Calculated properties

With AK13, we obtain for manganese incorporated on the copper sublattice (Mn_Cu) in stannite Cu2ZnSnS4 (12.5% Mn doping) (remark: doubtful: the moment doesn't fit the electron count, so bands are partly filled on this k-mesh) a net μ_spin per cell of 4.52 μB and a max. atomic spin moment m_s of 4.395 μB. Calculations on a neutral missing oxygen atom (V_O) in La3ZrO (lanthanum zirconium oxide) (Pm-3m, No. 221) (40-atom simulation cell) with MGGAC yield a mean density of states in a window of roughly ±0.4 eV centred on E_F of 1.085 states/eV per atom. With optB86b-vdW, we obtain for the (010) surface of AgZnGaSe3 (Cm) (10.0 Å film) a computed energy gap of 1.29 eV. With HSE06, we obtain for the (110) face of Fr2PdH6 (francium palladium hydride) (Fm-3m, No. 225) (9.6 Å thick) an ionization potential of 5.54 eV. With PBEsol, we obtain for the (101) face of Ga6Sn intermetallic (P4/nbm, No. 125) (7.1 Å thick) a computed energy gap of 0.00 eV. Calculations on the (001) surface of Sr3GeO (Pnma) (10.6 Å film) with PBEsol yield a specific surface energy of 0.63 J/m^2. With HSE06, we obtain for a (110) thin film of Ta8Rh intermetallic (approximately 14 Å thick) a computed energy gap of 0.00 eV. Calculations on Ba2Sr6Au intermetallic (Fm-3m, No. 225) with PBEsol yield an isotropic aggregate V_P of 2.453 km/s, a shear sound speed (polycrystalline) of 1.289 km/s and a Debye temperature Θ_D from the average sound velocity of 116.3 K. Calculations on the (010) surface of BaAuBiSe3 (P21/m) (8.5 Å film) with WC (remark: doubtful: the cells may differ in a second way, such as a distortion that only some of them made, so their differences needn't come from the stated change) yield a computed energy gap of 1.24 eV. Calculations on Cd6S5Se (C222) with PBEsol yield a computed energy gap of 0.90 eV. With HSE06, we obtain for a two-dimensional structure of ScPS4 a unit-cell parameter a of 6.237 Å, a b lattice parameter of 6.530 Å and a thickness t measured between outermost atomic centres of 4.870 Å. Calculations on neutral antisite zinc on the nickel sublattice (Zn_Ni) (4-fold site) in Y2Ni3ZnGa4 intermetallic (P-4m2, No. 115) (30-atom simulation cell, with respect to the elemental phases) with r2SCAN+rVV10 (remark: doubtful: it includes the strain energy of another functional's geometry) yield an E_form of -0.16 eV. Calculations on neutral antisite cobalt on the manganese sublattice (Co_Mn) in MoMn2Co intermetallic (Fm-3m, No. 225) (32-atom simulation cell) with PBEsol+DMFT yield a highest long-lived on-site d-electron moment in the paramagnetic (PM) phase of 1.627 μB and a max. d-shell μ_inst of 2.496 μB. With PBEsol, we obtain for hafnium incorporated on the zirconium sublattice (Hf_Zr) in Zr2MoB6 (zirconium molybdenum boride) (P6/mmm, No. 191) (1 in every 12 substituted) a unit-cell parameter a of 5.366 Å, a c-axis length of 3.442 Å, an average distance from the dopant site to its 12 nearest neighbors of 2.483 Å and a lattice volume change on a per-atom basis of -0.177 %. With r2SCAN+rVV10, we obtain for Y3IrO7 (yttrium iridium oxide) (Cmcm, No. 63) a mean density of states in a window of roughly ±0.4 eV centred on E_F of 0.228 states/eV per atom, a spin polarisation near the Fermi level of -81.94 % and a max. atomic spin moment m_s of 0.996 μB. With r²SCAN, we obtain for BiSb7P6Se2 (Cm, No. 8) (remark: doubtful: it relaxed to a cell whose proportions differ from the given one's by over 8%) a V/N of 25.5 A^3/atom.